First-principles data

Compound & Space group & Case & Method & Result \\
\hline
cubic Ca₆NbO₈ & Fm3̄m & - & r²SCAN & cell length a 9.506 Å \\
SnGeO4 & Cmmm & Al substituting for Sn, 25% Al & r²SCAN & cell length a 6.363 Å; b-axis lattice constant 6.514 Å; lattice parameter c 2.992 Å; average of the 6 shortest interatomic distances from the doping site 1.928 Å; change in average atomic volume -3.119 % \\
rhombohedral BiRhF₆ & R3̄ & - & r²SCAN & cell length a 5.238 Å; lattice parameter c 14.91 Å \\
Ti3Si & Pm-3n & - & r²SCAN & cell length a 4.989 Å; ρ_calc 4.593 g/cm3; mean distance to the closest neighbouring atom 2.568 Å; mean Ti–neighbor distance (14 nearest neighbors) 2.899 Å \\
monoclinic InGa₅Al₂N₈ & Cm & - & r²SCAN & cell length a 21.57 Å; b-axis lattice constant 3.202 Å; lattice parameter c 5.565 Å \\
hexagonal LaAg₂Al₃ & P6/mmm & Zr(La) center, substitution level 1/9 & r²SCAN & cell length a 5.572 Å; lattice parameter c 4.385 Å; average of the 18 shortest interatomic distances from the doping site 3.417 Å; change in average atomic volume -0.969 % \\
Ti6Ni2N & C2/m & - & r²SCAN & cell length a 10.18 Å; b-axis lattice constant 3.006 Å; lattice parameter c 8.246 Å; ρ_calc 5.513 g/cm3; mean distance to the closest neighbouring atom 2.234 Å; conventional unit-cell parameter β 90.95 ° \\
monoclinic ScIn₂N₃ & Cc & Pb(In) center (site 2 of 2), substitution level 1/12 & r²SCAN & cell length a 10.64 Å; b-axis lattice constant 6.143 Å; lattice parameter c 6.682 Å; average of the 4 shortest interatomic distances from the doping site 2.271 Å; change in average atomic volume 1.347 % \\
In5Ga3Te2Se6 & P3m1 & - & r²SCAN+D3(BJ) & cell length a 3.996 Å; lattice parameter c 33.61 Å \\
Mo12PtGe3 & Pmmm & Ga substituting for Ge (site 2 of 2), 1 in 6 & r²SCAN & cell length a 4.943 Å; b-axis lattice constant 4.955 Å; lattice parameter c 9.900 Å; average of the 12 shortest interatomic distances from the doping site 2.761 Å; change in average atomic volume 0.027 % \\
wurtzite-stannite MgCu₂SiS₄ & - & Pt(Mg) center, substitution level 1/4 & r²SCAN & cell length a 7.547 Å; b-axis lattice constant 6.299 Å; lattice parameter c 6.190 Å; average of the 4 shortest interatomic distances from the doping site 2.387 Å; change in average atomic volume -0.933 % \\
trigonal ScCoZn & P31m & Ir(Co) center (next to 6 Sc and 3 Zn), substitution level 1/9 & r²SCAN & cell length a 6.654 Å; lattice parameter c 3.581 Å; average of the 9 shortest interatomic distances from the doping site 2.686 Å; change in average atomic volume 1.295 % \\